{"formula": "ZrOsGe", "sg": "P-62m", "xc": "r2SCAN", "DOS at E_F with SOC [per eV per atom]": 0.46}